Simulation summary

- rhombohedral perovskite KNbO3: r2SCAN+rVV10 density 4.65 g/cm³, cohesion energy 6.08 eV/atom [observed: KNbO3 (perovskite type): density = 4.62 g/cm³ (X-ray cell volume)]
- tetragonal copper zinc telluride (Cu8Zn15Te6) (P-4m2): DFT-r2SCAN density 6.77 g/cm³, cohesion energy 2.51 eV/atom, density of states at the Fermi energy 0.169 per eV per atom